Computed values

We ran vdW-DF3-opt2 on La2Rh3Ge (R-3m) (-4.5% biaxial strain in the (0001) plane) and found that its density of states within about 0.2 eV of the Fermi level is 0.621 states/eV per atom, its energy relative to the unstrained cell is 54.51 meV/atom and its mean in-plane stress, positive in tension is -10.79 GPa. We ran GGA-PBEsol on WAlSe4 (C2/m) and found that its volume is 20.7 Å³ per atom. As measured, GaCuO2 (delafossite) has an optical gap of 3.6 eV (direct absorption edge). We ran revM11 on 2H-GaCuO2 (P63/mmc) and found that its theoretical band gap is 8.73 eV. When In3PTe2 (I4/mmm) is calculated with MACE-MPA-0 (machine-learned potential) (remark: doubtful: it relaxed to a cell whose proportions differ from the given one's by over 8%), the energy of formation is -0.19 eV per atom. When InGa2AsSb2 (P3m1) ((0001) biaxial strain, ε = -1.2%) is calculated with r²SCAN, the volume is 28.4 Å³ per atom. When Pd5InP (P4/mmm) is calculated with r2SCAN+rVV10, the theoretical band gap is 0.00 eV. We ran PBEsol+D4 on CsNaPH (P3m1) and found that its volume is 25.6 Å³ per atom. When CaMn2O8 (P-3m1) is calculated with rVV10, the mean electron mass is 1.74 electron masses. When GaAl2B2Sb5 (R3m) is calculated with GGA-PBEsol, the bulk modulus is 64 GPa. When La6Cu3Ni (Amm2) is calculated with PET-OMAD-S (machine-learned potential), the lowest optical phonon at the zone centre (negative if imaginary) is -37.69 cm⁻¹. We ran PET-OMAD-S (machine-learned potential) on Pt2AgAu5 (I4/mmm) and found that its shear modulus (Hill average) is 32.60 GPa, its Young's modulus (Hill average) is 92.22 GPa, its highest zone-centre vibration of the computed cell is 175.9 cm⁻¹, its energy of mixing from PtAg3 and PtAu3 in the Pm-3m structure is -13.60 meV/atom, its Poisson's ratio (Hill average) is 0.414 and its longitudinal speed of sound in a polycrystal is 3.434 km/s. When RuNiZnGa (F-43m) is calculated with vdW-DF2 (remark: without LO-TO splitting), the top optical phonon is 188 cm⁻¹.